{"compound": "MgYScAl", "space_group": "F-43m", "system": "neutral Y-on-Al antisite, 32-atom cell", "method": "DFT-r2SCAN", "mean outward shift of the defect site's first shell of neighbours [Å]": 0.074, "largest shift of a host atom [Å]": 0.184}
{"compound": "ScPd2Ni", "space_group": "P4/mmm", "system": "neutral Pd-on-Ni antisite, 32-atom cell", "method": "DFT-PBEsol", "mean outward shift of the defect site's first shell of neighbours [Å]": 0.033, "largest shift of a host atom [Å]": 0.044}
{"compound": "Cd6STe5", "space_group": "C222", "system": "neutral S-on-Te antisite defect (S_{Te}) (site 1 of 3), 24-atom supercell", "method": "DFT-r2SCAN", "mean outward shift of the defect site's first shell of neighbours [Å]": -0.212, "largest shift of a host atom [Å]": 0.237}
{"compound": "HfRhSn", "space_group": "P-62c", "system": "neutral Rh vacancy (V_{Rh}) (10-fold site), 36-atom supercell", "method": "DFT-r2SCAN", "mean outward shift of the defect site's first shell of neighbours [Å]": -0.009, "largest shift of a host atom [Å]": 0.138}